Calculated properties

Si(111) with one F on each top Si atom, etch step F2(g) → F (on a further Si) + F (on its neighbour Si and a further Si), with the surface's Si-Si parted (the first reaction of F2 near the Si-Si back bond of (*Si)3SiF), 1.15 nm^2 surface supercell; transition-state theory on RPBE//r2SCAN+rVV10 (remark: r2SCAN+rVV10 missed its lab check on barriers; another bond may react more easily); log10 of the pseudo-first-order rate constant in s⁻¹ per free site, from the gas at 1 Torr and 25 °C -6.7; log10 of the pseudo-first-order rate constant in s⁻¹ per free site, from the gas at 1 Torr and 250 °C -2.4; log10 of the pseudo-first-order rate constant in s⁻¹ per free site, from the gas at 1 Torr and 600 °C 0.0
otherwise hydrogen-covered silicon (001)-(2×1) surface, reaction SiH3Cl(g) → SiH3* + Cl* (dissociative adsorption; SiH3 goes to the Ge atom and Cl to the Si atom) at neighbouring atoms of two dimers in one row (bare Si and bare Ge), periodic surface cell, 2.36 nm²; transition-state theory on r2SCAN+rVV10 (remark: this method missed its lab check on barriers); lg(r/s⁻¹) per free surface site, gas → TS, 1 Torr, 400 °C 2.8; lg(r/s⁻¹) per free surface site, gas → TS, 1 Torr, 600 °C 2.7; lg(r/s⁻¹) per free surface site, gas → TS, 1 Torr, 800 °C 2.7; lg(r/s⁻¹) per free surface site, gas → TS, 1 Torr, 1000 °C 2.7; log10 of the surface reaction rate constant in s⁻¹, starting from the adsorbed state, at 400 °C 10.7; log10 of the surface reaction rate constant in s⁻¹, starting from the adsorbed state, at 600 °C 11.1